Computed values

## initially bare cubic TaN(100), after replacing 7.8 N per nm² by O, 0.77 nm² cell
r2SCAN+rVV10 results
remark: a rebuilt layer, which a real surface needn't reach; from a provisional projection; the starting surface has a lower form
mean O-Ta ICOHP (added O bonded to 2 Ta): -6.98 eV
mean O-Ta bond order ICOBI (added O bonded to 2 Ta): 0.89